YMnAu4, (110) film, about 8 Å thick, with Ag for the outermost Au / r2SCAN / density of states within about 0.2 eV of the Fermi level: 0.494 states/eV per atom / largest spin moment on one atom: 4.424 μB
(101) V₆Ga₂C surface in I4/mmm, no. 139, film 8.8 angstroms in thickness / LDA / density of states within about 0.2 eV of the Fermi level: 0.877 states/eV per atom
MgSc₅Ni₄ in P4/mmm, no. 123 / HSE06 / density of states within about 0.2 eV of the Fermi level: 0.531 states/eV per atom
(100) TiVAs surface in P4/nmm, no. 129, film 10.6 angstroms in thickness / PBEsol / density of states within about 0.2 eV of the Fermi level: 0.861 states/eV per atom
LaCuNiGe₂ in P4/nmm, no. 129 / r2SCAN / density of states within about 0.2 eV of the Fermi level: 0.408 states/eV per atom
ScCoGe in P-62m / HSE06 / density of states within about 0.2 eV of the Fermi level: 0.244 states/eV per atom
(101) InGa₂Sn surface in P4/nmm, no. 129, film 8.2 angstroms in thickness / PBEsol / density of states within about 0.2 eV of the Fermi level: 0.488 states/eV per atom
(100) WAlO₄ surface in Cmmm, no. 65, film 12.7 angstroms in thickness / WC / density of states within about 0.2 eV of the Fermi level: 0.131 states/eV per atom
(100) Zr₃GeO surface in Cmcm, no. 63, film 7.0 angstroms in thickness / EV93 / density of states within about 0.2 eV of the Fermi level: 0.694 states/eV per atom
(110) ordered Hf₀.₅Zr₁.₅Au surface in P4mm, no. 99, film 4.6 angstroms in thickness / PBEsol / density of states within about 0.2 eV of the Fermi level: 1.423 states/eV per atom
(112̄0) YScSe₂ surface in R3m, no. 160, film 7.6 angstroms in thickness / BEEF-vdW / density of states within about 0.2 eV of the Fermi level: 0.684 states/eV per atom
Sc3Ru2Ir in P-3m1, (10-10) surface, 3.9 Å film / PBEsol / density of states within about 0.2 eV of the Fermi level: 0.733 states/eV per atom